Calculated properties

When the reaction [C5H7O2]* + Hf(NMe2)4 → NMe2* + [C5H7O2]Hf(NMe2)3* (Hf(NMe2)4 = tetrakis(dimethylamido)hafnium) at a full inhibitor layer of acetylacetone (enol) (bound by Hacac + OH* → C5H7O2* + H2O; 3.6 per nm²) on amorphous Al2O3 with 7.2 OH per nm² (1.11 nm² cell) is calculated with r²SCAN+rVV10 (remark: not checked against measurements; from a constrained structure, not a true saddle; one patch of a glass that a learned potential made; the slab has a lower form; the top may be a constrained point on the way into the layer), the energy of the transition state with respect to the separated reactants is 1.53 eV.